{"formula": "clean TiN (100) facet", "case": "reaction Ru(tmm)(CO)3 → Ru(tmm)(CO)2* + CO* (Ru(tmm)(CO)3 = tricarbonyl(trimethylenemethane)ruthenium) at a full inhibitor layer of pinacolborane (bound by HBpin → HBpin*; 2.2 per nm²), simulation cell cross-section 1.78 nm²", "xc": "rev-vdW-DF2//r2SCAN+rVV10", "remark": "not checked against measurements", "energy change of reaction from isolated reactants to adsorbed products [eV]": 0.68}
{"formula": "monoclinic HfO2(-111) chlorinated to 2.3 Cl/nm² at terminal sites and 6.9 Cl/nm² at bridging sites", "case": "reaction Cl* + Hf(MeCp)2Me(OMe) → Me* + Hf(MeCp)2Cl(OMe) (Hf(MeCp)2Me(OMe) = methoxo(methyl)bis(methylcyclopentadienyl)hafnium), 1.31 nm² slab cell, gas phase at 10 Pa", "xc": "transition-state theory on rev-vdW-DF2//r2SCAN+rVV10", "remark": "this method missed its lab check on sticking probabilities; includes the strain of a crowded layer", "common logarithm of the net per-site reaction rate in s⁻¹ at 150 °C, competition from other reactions ignored": -18.1, "common logarithm of the net per-site reaction rate in s⁻¹ at 250 °C, competition from other reactions ignored": -15.5, "common logarithm of the net per-site reaction rate in s⁻¹ at 350 °C, competition from other reactions ignored": -13.6, "common logarithm of the net per-site reaction rate in s⁻¹ at 450 °C, competition from other reactions ignored": -12.3}
{"formula": "clean NiAl (110) facet", "case": "reaction Hf(MeCp)2Me(OMe) → Hf(MeCp)2Me* + OMe* (Hf(MeCp)2Me(OMe) = methoxo(methyl)bis(methylcyclopentadienyl)hafnium), simulation cell cross-section 0.92 nm²", "xc": "optB88-vdW//r2SCAN+rVV10", "remark": "not checked against measurements", "reaction energy to the adsorbed products relative to the separated reactants (annealed surface) [eV]": -0.50}
{"formula": "amorphous Si3N4 with 4.3 NH2 and 4.3 NH per nm²", "case": "reaction [C6H12BO2]* + Ru(tmm)(CO)3 → [C6H12BO2]Ru(tmm)(CO)2* + CO (Ru(tmm)(CO)3 = tricarbonyl(trimethylenemethane)ruthenium) at a full inhibitor layer of pinacolborane (bound by HBpin + H* → BC6H12O2* + H2; 1.7 per nm²), 1.16 nm² cell, gas at 10 Pa", "xc": "transition-state theory on rev-vdW-DF2//r2SCAN+rVV10", "remark": "not checked against measurements; its edge-sharing tetrahedra may be unusually reactive; one patch of a glass that a learned potential made; the slab has a lower form; with estimated vibrations", "Arrhenius activation energy E_a with the adsorbed state as initial state, T = 250 °C [eV]": 2.24, "lg(k/s⁻¹) for the reaction starting from the adsorbed state, 250 °C": -8.2, "log10 of the reverse rate constant in s⁻¹ at 250 °C": 8.4, "log10 γ (γ = reaction probability per collision) at 250 °C": -22.3}
{"formula": "model Ru native oxide: disordered RuO2 overlayer on Ru(0001), 3.8 OH per nm²", "case": "reaction hexyne → C6H10* (in which the surface's O-H bond parts; hexyne = 3-hexyne), simulation cell cross-section 1.57 nm²", "xc": "r2SCAN+rVV10", "remark": "one patch of a glass that a learned potential made; the saddle covers only part of the step", "partial charge of the reacting H atom at the transition state from Bader analysis [e]": 0.59}
{"formula": "clean (110) facet of Mo", "case": "reaction MoO2Br2 → MoOBr2* + O* at a full inhibitor layer of acetylacetone (enol) (bound by Hacac → C5H7O2* + ½ H2; 3.3 per nm²), simulation cell cross-section 1.54 nm²", "xc": "r2SCAN+rVV10", "remark": "not checked against measurements; the top may be a constrained point on the way into the layer", "E_TS relative to the separated reactants [eV]": -0.38, "E_TS(inhibited) − E_TS(uninhibited), each at its best site [eV]": 5.19}
{"formula": "Ge(100)-(2×1):H with one H per dimer atom", "case": "aniline adsorbed, simulation cell cross-section 1.28 nm²", "xc": "transition-state theory on r2SCAN+rVV10", "remark": "not checked against measurements", "lg(k_des/s⁻¹), molecular desorption, T = 150 °C": 12.7}
{"formula": "H-terminated Si(110) (one H per top-layer Si atom)", "case": "reaction Si-H* + Ge2H6 → Si-GeH3* + GeH4, simulation cell cross-section 1.25 nm²", "xc": "optB88-vdW//r2SCAN+rVV10", "remark": "r2SCAN+rVV10 missed its lab check on barriers; a lower path may exist", "ΔE‡ (from the adsorbed state) [eV]": 2.36, "E_TS relative to the separated reactants [eV]": 2.01}
{"formula": "clean (110) facet of W", "case": "reaction MoO2Cl2 → MoOCl2* + O* at a full inhibitor layer of ethanol (bound by EtOH → C2H5O* + ½ H2; 6.7 per nm²), less one molecule per cell,, simulation cell cross-section 1.48 nm²", "xc": "r2SCAN+rVV10", "remark": "not checked against measurements; other bonds change too; the reference layer relaxed to a lower form", "energy change of reaction from isolated reactants to adsorbed products [eV]": -4.24}
{"formula": "native oxide of molybdenum, modeled as amorphous MoO3 with 4.1 OH per nm²", "case": "bis(ethylcyclopentadienyl)ruthenium adsorbed on a full inhibitor layer of butylphosphonic acid (bound by BuPO3H2 + OH* → PC4H10O3* + H2O; 3.4 per nm²), less one molecule per cell,, simulation cell cross-section 1.46 nm²", "xc": "transition-state theory on HSE06-D3(BJ)//r2SCAN+rVV10", "remark": "not checked against measurements; its electronic state is in doubt; may be too low, as electrons probably enter the slab's coarsely sampled conduction band; one patch of a glass that a learned potential made; the reference layer relaxed to a lower form; with estimated vibrations", "Arrhenius activation energy E_a,des for desorption of the intact molecule, T = 250 °C [eV]": 0.82, "lg(k_des/s⁻¹), molecular desorption, T = 150 °C": 8.4, "lg(k_des/s⁻¹), molecular desorption, T = 250 °C": 10.3, "lg(k_des/s⁻¹), molecular desorption, T = 350 °C": 11.6}
{"formula": "(101) face of α-cristobalite (SiO2) bearing 4.9 single silanol groups per square nanometer", "case": "reaction O-H* + HfCp(NMe2)3 → O-Hf(C5H5)(NMe2)2* + HNMe2 (HfCp(NMe2)3 = (cyclopentadienyl)tris(dimethylamido)hafnium), 1.63 nm² slab cell, gas phase at 10 Pa", "xc": "transition-state theory on ωB97M-V//r2SCAN+rVV10", "remark": "r2SCAN+rVV10 missed its lab check on sticking probabilities; a lower path may exist", "Arrhenius activation energy E_a with the adsorbed state as initial state, T = 250 °C [eV]": 0.10, "lg(k/s⁻¹) for the reaction starting from the adsorbed state, 250 °C": 11.8, "log10 of the reverse rate constant in s⁻¹ at 250 °C": 3.0, "log10 γ (γ = reaction probability per collision) at 250 °C": 0.0}
{"formula": "clean (111) facet of Pt", "case": "reaction MoO2Cl2 → MoO2Cl* + Cl* at a full inhibitor layer of acetic acid (bound by AcOH → C2H3O2* + ½ H2; 7.2 per nm²), 1.67 nm² slab cell, gas phase at 10 Pa", "xc": "transition-state theory on rev-vdW-DF2//r2SCAN+rVV10", "remark": "not checked against measurements; an inhibitor lifts off the surface, over an unknown barrier; from a constrained structure, not a true saddle; includes a rearrangement of the surface; the inhibitors move aside, over an unknown barrier; the top may be a constrained point on the way into the layer; with estimated vibrations", "Arrhenius activation energy E_a with the adsorbed state as initial state, T = 400 °C [eV]": 1.41, "lg(k/s⁻¹) for the reaction starting from the adsorbed state, 400 °C": 2.1, "log10 of the reverse rate constant in s⁻¹ at 400 °C": 2.2, "log10 of the gross forward rate per site in s⁻¹ at 400 °C, not corrected for the reverse reaction": -7.5}
{"formula": "Ru(0001), with a quarter layer of O in hcp hollows (2×2)", "case": "MoO2Cl2 adsorbed on a full inhibitor layer of butanethiol (bound by BuSH → C4H9S* + ½ H2; 5.7 per nm²), 1.76 nm² cell", "xc": "transition-state theory on r2SCAN+rVV10", "remark": "not checked against measurements; with estimated vibrations", "Arrhenius activation energy E_a,des for desorption of the intact molecule, T = 400 °C [eV]": 0.46, "log10 of the pre-exponential factor for molecular desorption in s⁻¹ at 400 °C": 16.4, "lg(k_des/s⁻¹), molecular desorption, T = 250 °C": 11.9, "lg(k_des/s⁻¹), molecular desorption, T = 400 °C": 13.0}
{"formula": "hydroxylated m-ZrO2(-111) surface (4.5 bridging OH/nm²)", "case": "reaction C2H5O* + H2O → EtOH + OH* at a full inhibitor layer of ethanol (bound by EtOH + OH* → C2H5O* + H2O; 4.5 per nm²), simulation cell cross-section 1.33 nm²", "xc": "r2SCAN+rVV10", "partial charge of the reacting H atom at the transition state from Bader analysis [e]": 0.63}
{"formula": "amorphous Al2O3 with 7.2 OH per nm², carrying the product of Ru(chd)(CO)3 → Ru(chd)(CO)2* + CO", "case": "reaction Ru(chd)(CO)2* + H2 → Ru(chd)(CO)(H2)* + CO, 1.11 nm² cell", "xc": "rev-vdW-DF2//r2SCAN+rVV10", "remark": "not checked against measurements; one patch of a glass that a learned potential made; the slab has a lower form", "energy change of reaction from isolated reactants to adsorbed products [eV]": 1.22, "overall reaction energy, separated reactants to separated products [eV]": 1.43, "gaseous product desorption energy [eV]": 0.21}
{"formula": "amorphous Ta2O5 with 4.7 OH per nm²", "case": "dicarbonyl(methylcyclopentadienyl)(nitrosyl)molybdenum adsorbed, 1.27 nm² cell, gas at 10 Pa", "xc": "transition-state theory on optB88-vdW//r2SCAN+rVV10", "remark": "not checked against measurements; one patch of a glass that a learned potential made; the slab has a lower form", "log10 of the equilibrium fractional coverage by the intact molecule at 250 °C, ignoring reactions": -2.0}